Computed values

At the r2SCAN+rVV10 level, MoOF4 adsorbed on a full inhibitor layer of acetylacetone (enol) (bound by Hacac → C5H7O2* + ½ H2; 2.7 per nm²), less one molecule per cell, on pristine W(110) (1.48 nm² surface unit cell) (remark: not checked against measurements) shows a ΔE_ads for the molecularly adsorbed state (negative = stable) of -4.58 eV.